First-principles data

According to r2SCAN+SOC, an arsenic-on-sulfur substitution in tetragonal WCs₂SBr₅ (No. 107) (1 in every 4 substituted) (remark: doubtful: the average over energy may be far from the value at the Fermi level itself, and can even change the other way) has a density of states within about 0.4 eV of the Fermi level of 0.305 states/eV per atom.
At the HSE level, V substituting for Hf in HfTiMoSi6 (P2) (1 in 4) shows a density of states within about 0.4 eV of the Fermi level of 0.229 states/eV per atom.
At the PBEsol+SOC level, Ru substituting for Co (site 4 of 7) in IrRh6Co7 (P3m1) (14.3% Ru) shows a density of states within about 0.4 eV of the Fermi level of 1.302 states/eV per atom, a net spin moment of the cell of 11.35 μB, a largest spin moment on one atom of 1.826 μB and a largest orbital moment on one atom, in size of 0.092 μB.
At the r2SCAN+SOC level, a neutral titanium-on-tantalum antisite defect (8-fold site) in tetragonal TaTi (No. 123) (32 atoms per supercell) shows a density of states within about 0.4 eV of the Fermi level of 1.605 states/eV per atom.
At the r²SCAN level, Ge9C (Cm) shows a density of states within about 0.4 eV of the Fermi level of 0.051 states/eV per atom.
According to MS1, Ba2IrO4 (I4/mmm) has a density of states within about 0.4 eV of the Fermi level of 0.458 states/eV per atom.
According to HSE, tetragonal In₂Zn₂Sc₂YLa (No. 115) has a density of states within about 0.4 eV of the Fermi level of 0.588 states/eV per atom, a shear modulus (Hill average) of 31.94 GPa, a Young's modulus (Hill average) of 81.70 GPa, a highest zone-centre vibration of the computed cell of 204.4 cm⁻¹, a Poisson's ratio (Hill average) of 0.279 and a longitudinal speed of sound in a polycrystal of 4.230 km/s.
At the GGA-PBEsol level, a cobalt-on-nickel substitution (site 1 of 4) in tetragonal Ni₇Fe₅Mn₂ (No. 123) (14.3% Co substitution) shows a density of states within about 0.4 eV of the Fermi level of 1.054 states/eV per atom, a spin polarisation near the Fermi level of 3.25 %, a net spin moment of the cell of 17.83 μB and a largest spin moment on one atom of 2.550 μB.
According to GGA-PBEsol, a neutral tungsten monovacancy (site 1 of 2) in trigonal W₂NbTa₃C₃ (No. 156) (36 atoms per supercell) has a density of states within about 0.4 eV of the Fermi level of 0.371 states/eV per atom.
According to r²SCAN, Ca2Zn4InGa3 (P-4m2) has a density of states within about 0.4 eV of the Fermi level of 0.315 states/eV per atom.
At the HSE level, rhombohedral Sb (No. 166) shows a density of states within about 0.4 eV of the Fermi level of 0.127 states/eV per atom.
According to HISS, TaMoNiAl (F-43m) (remark: doubtful: the average over energy may be far from the value at the Fermi level itself, and can even change the other way) has a density of states within about 0.4 eV of the Fermi level of 0.123 states/eV per atom.
At the r2SCAN+D3(BJ)+SOC level, tetragonal Zn₈Pt (No. 139) shows a density of states within about 0.4 eV of the Fermi level of 0.243 states/eV per atom.
At the r²SCAN level, a gallium-on-mercury substitution in orthorhombic SnHgEuS₄ (No. 40) (1 in every 4 substituted) shows a density of states within about 0.4 eV of the Fermi level of 0.911 states/eV per atom, a spin polarisation near the Fermi level of 94.36 %, a net spin moment of the cell of 27 μB and a largest spin moment on one atom of 6.793 μB.
At the r²SCAN level, a sheet of Si2Te3 shows a density of states within about 0.4 eV of the Fermi level of 0.334 states/eV per atom.
According to HSE, tetragonal CuPd₁₄Ta (No. 123) has a density of states within about 0.4 eV of the Fermi level of 0.637 states/eV per atom.